DFT results

## gas-phase formation of Ti(C$_2$H$_5$)Cl$_3$ and Al(C$_2$H$_5$)$_2$Cl from TiCl$_4$ and Al(C$_2$H$_5$)$_3$ via ligand exchange
r2SCAN-D4//ωB97X-D3(BJ) results
remark: not checked against measurements
298 K enthalpy of the transition structure for elementary step 1 of 2 on the singlet PES relative to infinitely separated reactants: -19.8 kJ/mol

## low-density amorphous InGaZnO$_4$ (5.24 g/cm³), Ga atom (bonded to 4 O; 2.47 Å from the defect) at interstitial H (charge +1; as a hydroxyl; nearest metals Ga at 2.5 Å, Ga at 2.6 Å, Zn at 2.6 Å, In at 2.7 Å and Ga at 2.9 Å)
LAK on r2SCAN geometries results
remark: such values missed their lab check; a learned potential made the glass
⁷¹Ga C_Q: 12.5 MHz

## rutile GeO$_2$, Cl-for-O substitution (Cl$_{\mathrm{O}}$)
r2SCAN with HSE06 band edges results
remark: a further charge may be stable; this method missed its lab check
highest stable charge q: 1 e
lowest thermodynamically stable charge state: 0.00 e

## h-BN (P6$_3$/mmc, hexagonal), H-vacancy pair (H$_{\mathrm{i}}$–V$_{\mathrm{B}}$), at the measured lattice, charge -1, spin 1/2, about C2v symmetry, nucleus: B with 3 N at 1.41 to 1.48 Å, 1.41 Å from the atom with the most spin, mean of 2 alike
HSE06 hybrid DFT results
nuclear quadrupole coupling constant of ¹¹B: 3.45 MHz
asymmetry parameter of the electric-field-gradient (EFG) tensor: 0.30
site spin magnetisation (Voronoi-cell integration): 0.012 electrons
s-orbital spin population in the atom's PAW sphere: 0.002 electrons
l = 1 component of the spin population in the atom's PAW sphere: 0.005 electrons

## germanium dangling bond with two Ge neighbors and one O neighbor, near the interface between Ge(001) and GeO$_2$, 0.9 Å into the Ge from interface 1, total charge 0, reaction: Ge-H + H2O → Ge-OH + H2
RPBE results
remark: one path at one site in one model; an end point may not be fully relaxed; the path dips below its start; not checked against measurements
reactant-state energy measured from the neutral passivated site and a gas-phase H$_2$O molecule at infinite separation: 1.05 eV

## gaseous HfH(NMe2)3⁺, doublet, cation of: tris(dimethylamido)hydridohafnium
ωB97X-D3(BJ) results
center–ligand internuclear distance R(Hf–H): 1.869 Å
smallest hafnium–nitrogen internuclear separation (central atom to ligand): 1.983 Å
largest Hf–N separation between centre and ligand: 2.205 Å
smallest angle subtended at hafnium by its hydrogen and nitrogen neighbours: 105 °
maximum H–Hf–N valence angle: 117 °
smallest N–Hf–N bond angle: 95 °

## amorphous SiO$_2$ with 4.1 OH/nm², reaction WF6 → WF5* + F* at a full inhibitor layer of (dimethylamino)trimethylsilane (bound by SiMe3(NMe2) + H* → SiC3H9* + C2H7N; 2.8 per nm²), 1.45 nm² cell
HSE06-D3(BJ)//r2SCAN+rVV10 results
remark: not checked against measurements; from a constrained structure, not a true saddle; includes a rearrangement of the surface; one patch of a glass that a learned potential made; the slab has a lower form
E$_{TS}$ − E(separated reactants): 0.76 eV
activation barrier from the adsorbed state: 1.15 eV
shift of the transition-state energy by the inhibitor, inhibited less uninhibited surface, each at its best site: 0.33 eV

## Ruddlesden-Popper Sr2TiO4 with 2 Ba for Sr in 4 formula units, lowest arrangement found, stress-free, space group Pmma, the ideal Ruddlesden-Popper cell's axes a ≤ b
PBEsol on r2SCAN+rVV10 geometries results
remark: not checked against measurements
site-averaged aa component of the Ti Born effective charge tensor: 6.95 e
mean Born charge of titanium in the b direction: 6.95 e
mean cc component of the Born effective charge tensor of Ti: 5.12 e
site-averaged aa component of the O Born effective charge tensor: -2.97 e
mean Born charge of oxygen in the b direction: -2.97 e
mean cc component of the Born effective charge tensor of O: -2.66 e

## TiN(111) with a full monolayer of O at the next-layer N lattice sites and 1/3 ML H bonded to O, reaction O-H* + MoOF4 → O-MoOF3* + HF, 0.93 nm² cell
r2SCAN+rVV10 results
QTAIM charge of the reacting H atom at the transition state: 0.69 e
QTAIM charge of the reacting Mo atom at the transition state: 2.78 e
QTAIM charge of the reacting F atom at the transition state: -0.73 e

## 4H-SiC (P6$_3$mc, hexagonal), Re-for-Si substitution (Re$_{\mathrm{Si}}$), on the quasi-cubic site of Si, net spin 1 μB at charge +2 and 2 μB at charge +1
DD-r2SCAN results
double donor level (+2/+1) above E$_v$: 0.25 eV
double donor level (+2/+1) below E$_c$: 3.25 eV

## rutile TiO$_2$, vacancy-Al pair (V$_{\mathrm{O}}$–Al$_{\mathrm{Ti}}$), charge 0, spin 1/2, about C1 symmetry, nucleus: Ti with 6 O at 1.99 to 2.08 Å, with the most spin
DD-PBE0 on HSE06 geometries results
site spin magnetisation (Voronoi-cell integration): 0.603 electrons

## zinc blende BP, Ta-for-B substitution (Ta$_{\mathrm{B}}$)
HSE06 hybrid DFT results
remark: spin-orbit coupling matters here, and is left out; less sure for a partly filled d or f shell; a charge may not be stable
double donor level (+2/+1) above E$_v$: 0.58 eV
double donor level (+2/+1) below E$_c$: 1.38 eV
donor level (+1/0) above E$_v$: 0.69 eV
donor level (+1/0) below E$_c$: 1.27 eV